{"compound": "a-Si₃N₄ slab carrying 4.3 F and 4.3 NH per nm² of surface", "system": "etch step (*N)2(*NH)SiF + HF(g) + HF(g) → (*N)(*NH)SiF2 + *NH + HF(g) (HF breaking the Si-N back bond (to *N), with a second HF as the proton's relay), at the Si that starts bonded to F at 1.59, N at 1.69, N at 1.80 and N at 1.84 Å, whose 1.80 Å bond breaks, 1.16 nm² cell", "method": "r2SCAN+rVV10", "remark": "not checked against measurements; a better way to the gas may need less; a ligand bridges two atoms, which the equation doesn't show; its edge-sharing tetrahedra may be unusually reactive; one patch of a glass that a learned potential made; one site of one small amorphous model; the surface is metastable, as it has a lower form", "desorption energy of the gas-phase product [eV]": 0.56}